Calculated properties

Task: estimate the vdW-DF-cx result for monoclinic ordered W0.25Mo0.75O3 (Pm) (+1.5% uniaxial strain along [100]).
Answer: average electron effective mass 1.10 m_e

Task: estimate the DFT-PBEsol result for K2AuAs (Cmcm) (-2% biaxial strain in the (001) plane).
Answer: average electron effective mass 0.29 m_e

Q: What does mBJ give for rhombohedral Cu1 Na1 Nb2 O6 (R3) (remark: doubtful)?
A: The average electron effective mass is 1.65 m_e.

Task: estimate the DFT-PBE result for Ti2N2S (Cmc21).
Answer: average electron effective mass 0.97 m_e

Task: estimate the WC result for hexagonal ordered InGa0.5Al0.5O3 (P-6m2).
Answer: average electron effective mass 0.23 m_e

Task: estimate the DFT-PBE result for trigonal La1 O3 Y1 (P3m1) (-1.5% uniaxial strain along [1-100]) (remark: doubtful: the k-points may have missed a band edge, or a crossing of bands).
Answer: average electron effective mass 1.09 m_e

Task: estimate the GFN1-xTB (tight binding) result for W4S5Se3 (P3m1) (-3% biaxial strain in the (0001) plane, other dimensions held).
Answer: average electron effective mass 0.70 m_e

Q: What does DFT (LDA) give for cubic Ca1 Ge1 O6 Ti2 (Fm-3m) (on the lattice of CaTi2SnO6)?
A: The average electron effective mass is 0.54 m_e.

Task: estimate the WC result for cubic Fe1 Nb1 P1 (F-43m).
Answer: average electron effective mass 0.28 m_e

Task: estimate the DFT-PBE result for trigonal ordered Hg0.5Mg0.5Se (P3m1).
Answer: average electron effective mass 0.05 m_e

Task: estimate the DFT-PBE result for monoclinic ordered Ge1.5Si1.5N4 (Pm) (+4.5% shear strain between [100] and [010]).
Answer: average electron effective mass 0.40 m_e

Task: estimate the DFT-PBE result for orthorhombic F3 Y1 (Pnma).
Answer: average electron effective mass 1.18 m_e

Task: estimate the DFT-PBEsol result for orthorhombic ordered Hf0.25Ti0.75O2 (C222) (-3% biaxial strain in the (001) plane, other dimensions held).
Answer: average electron effective mass 0.59 m_e

Q: What does PBE+D3(BJ) give for B3 AlSb (-1.2% biaxial strain in the (111) plane) (remark: doubtful)?
A: The average electron effective mass is 0.37 m_e.
Measurements on unstrained AlSb (F-43m) find an electron mass of 0.3 m_e (optical).

Task: estimate the DFT-PBEsol result for tetragonal Ca2 Cl2 O2 Zn1 (I4/mmm) (remark: doubtful).
Answer: average electron effective mass 0.77 m_e

Task: estimate the DFT (LDA) result for monoclinic Ge1 S1 Se1 (Pc).
Answer: average electron effective mass 0.64 m_e

Task: estimate the DFT-PBEsol result for tetragonal La2 Mn1 O10 Ti3 (I-4m2).
Answer: average electron effective mass 0.58 m_e

Task: estimate the DFT-PBEsol result for trigonal ordered In0.375Al0.625N (P3m1).
Answer: average electron effective mass 0.19 m_e

Task: estimate the DFT-PBEsol result for rhombohedral Al6 Ga1 P7 (R3m).
Answer: average electron effective mass 0.33 m_e

Task: estimate the revPBE result for Ba2SrTi3O9 (P4mm) (-2.4% biaxial strain in the (001) plane).
Answer: average electron effective mass 0.70 m_e

Q: What does DFT-r2SCAN give for Rh2O3(II)-type In2O3?
A: The average electron effective mass is 0.17 m_e.
As measured, In2O3 (Ia-3) has an electron mass of 0.3 m_e (crystalline).

Q: What does WC give for monoclinic ordered K0.5Li0.5Ta0.5Nb0.5O3 (C2) (remark: doubtful)?
A: The average electron effective mass is 2.79 m_e.

Q: What does PBEsol+D3(BJ) give for CdHgI4 (P-4m2)?
A: The average electron effective mass is 0.19 m_e.

Q: What does DFT-PBE give for HfTi2SiO8 (Pmmm) (at 5 GPa)?
A: The average electron effective mass is 0.90 m_e.

Q: What does DFT (LDA) give for AlInGa6As8 (I-42m) (+1% uniaxial strain along [100], other dimensions held)?
A: The average electron effective mass is 0.03 m_e.

Q: What does DFT (LDA) give for Mg3Y2As4 (P-43m) (+1.5% biaxial strain in the (001) plane)?
A: The average electron effective mass is 0.40 m_e.

Q: What does GLLB-SC give for triclinic H2 O3 Se1 (P1) (at 4 GPa) (remark: doubtful: the k-points may have missed a band edge, or a crossing of bands)?
A: The average electron effective mass is 1.17 m_e.

Q: What does PW91 give for cubic CsPbCl3 (Pm-3m)?
A: The average electron effective mass is 0.29 m_e.

Q: What does DFT-PBE give for tetragonal O4 Ta1 Y1 (P-4m2) (remark: doubtful)?
A: The average electron effective mass is 0.68 m_e.

Q: What does DFT-PBEsol give for theta-Al2O3 (C2/m) (+2% uniaxial strain along [001])?
A: The average electron effective mass is 0.38 m_e.

Q: What does DFT-PBE give for GaB3SbAs3 (Ima2) (remark: doubtful: the gap is so narrow that the bands may be inverted)?
A: The average electron effective mass is 0.23 m_e.

Q: What does PBE+D3(BJ) give for monoclinic Na2H3CO4F (P2_1/m) (+2% biaxial strain in the (010) plane)?
A: The average electron effective mass is 0.59 m_e.